Computed values

1. monoclinic Sn₂Ca₃Li₄N₆ (No. 12): r2SCAN + spin-orbit coupling VB spin splitting 0.00 meV, α (VB spin splitting) 0.00 eV Å, energy separation of the spin-split conduction bands 0.00 meV, conduction-band spin-splitting coefficient α 0.00 eV Å